r²SCAN predicts that hcp Ru(0001) with 4.0 O atoms per nm², deposited at random and annealed (mean of 2 samples, 101 Å² surface cell) (remark: the samples are probably one ordered structure) has a mean Ru–O bond distance across the interface between added atoms and substrate of 1.99 angstrom.